ethylbenzene adlayer on Ru(10$\bar{1}$5), 1.69 nm² cell, PhEt: ethylbenzene
functional: RPBE//rev-vdW-DF2
remark: not checked against measurements
mean adsorption energy per adsorbate (negative if bound) (0.6 per nm²): -0.89 eV
mean adsorption energy per adsorbate (negative if bound) (1.2 per nm²): -0.57 eV
mean adsorption energy per adsorbate (negative if bound) (1.8 per nm²): -0.50 eV
mean adsorption energy per adsorbate (negative if bound) (2.4 per nm²): -0.34 eV